| formula | symmetry | system | functional | result | measured |
|---|---|---|---|---|---|
| Au₂PdPt | P2/m | +1.5% uniaxial strain along [001] | DFT-PBE | unit cell dimension a 4.956 Å; b-axis length 2.850 Å; cell length c 5.038 Å; ρ_calc 17.30 g/cm³; average nearest-neighbor distance 2.850 Å; shortest Pt–neighbor distance in the first coordination shell 2.850 Å | - |
| SeTeW | - | sheet | DFT-PBE | unit cell dimension a 3.361 Å; b-axis length 6.285 Å; average nearest-neighbor distance 2.635 Å; thickness excluding van der Waals radii 3.774 Å; shortest Te–neighbor distance in the first coordination shell 2.852 Å; maximum distance from Te to its first-shell neighbors 2.855 Å | - |
| AsGaInP | P3m1 | -2.4% biaxial strain in the (0001) plane | DFT-PBEsol | unit cell dimension a 3.959 Å; cell length c 6.822 Å; ρ_calc 5.209 g/cm³; average nearest-neighbor distance 2.445 Å; shortest As–neighbor distance in the first coordination shell 2.441 Å; maximum distance from As to its first-shell neighbors 2.539 Å | - |
| Bi₂Ga₂InP | I4̄m2 | - | DFT-PBEsol | unit cell dimension a 4.318 Å; cell length c 18.82 Å; ρ_calc 6.656 g/cm³; average nearest-neighbor distance 2.617 Å; shortest Ga–neighbor distance in the first coordination shell 2.482 Å; maximum distance from Ga to its first-shell neighbors 2.705 Å | - |
| CrCl2 | Pnn2 | -2.4% biaxial strain in the (001) plane | DFT-PBEsol | unit cell dimension a 5.801 Å; b-axis length 6.298 Å; cell length c 3.400 Å; ρ_calc 3.286 g/cm³; average nearest-neighbor distance 2.341 Å; shortest Cl–neighbor distance in the first coordination shell 2.341 Å | unstrained CrCl2 (Pnnm): density = 2.93 g/cm³ |
| S₂TaTe₂W | - | sheet | DFT-r2SCAN | unit cell dimension a 3.458 Å; b-axis length 6.000 Å; average nearest-neighbor distance 2.535 Å; thickness excluding van der Waals radii 3.357 Å | - |
| Sb2Se2Te | R-3m | - | PBE+D3(BJ) | unit cell dimension a 4.109 Å; cell length c 28.58 Å; ρ_calc 6.306 g/cm³; average nearest-neighbor distance 2.880 Å; shortest Te–neighbor distance in the first coordination shell 3.132 Å; maximum distance from Te to its first-shell neighbors 3.132 Å | a = 4.12, c = 29.5 Å (hexagonal, single crystal, approximate, end of single-phase solid solution range) |
| h-boron nitride | - | -2.4% uniaxial strain along [1-100] | rVV10 | unit cell dimension a 2.478 Å; cell length c 6.644 Å; ρ_calc 2.300 g/cm³; average nearest-neighbor distance 1.429 Å; shortest B–neighbor distance in the first coordination shell 1.429 Å; maximum distance from B to its first-shell neighbors 1.447 Å | unstrained BN (hexagonal, P63/mmc): density = 2.2 g/cm³; unstrained BN (hexagonal, graphite-like (B12), P63/mmc): a = 2.51, c = 6.69 Å |
| Bi₄Se₃Te₃ | Pm | - | PBE+D3(BJ) | unit cell dimension a 11.81 Å; b-axis length 4.231 Å; cell length c 12.22 Å; ρ_calc 7.916 g/cm³; average nearest-neighbor distance 2.891 Å; ∠(a, c) of the conventional cell 90.75 ° | - |
| Cd4S3Se | C2/m | -1% biaxial strain in the (001) plane | DFT-r2SCAN | unit cell dimension a 12.81 Å; b-axis length 3.864 Å; cell length c 6.820 Å; ρ_calc 6.242 g/cm³; average nearest-neighbor distance 2.714 Å; shortest Se–neighbor distance in the first coordination shell 2.793 Å | - |
| Li2TaNbO6 | R3 | - | DFT-PBE | unit cell dimension a 5.187 Å; cell length c 13.96 Å; ρ_calc 5.878 g/cm³; average nearest-neighbor distance 1.940 Å | - |
| Pd6Si2Ge | P-6 | - | DFT-PBEsol | unit cell dimension a 6.536 Å; cell length c 3.447 Å; ρ_calc 9.991 g/cm³; average nearest-neighbor distance 2.475 Å | - |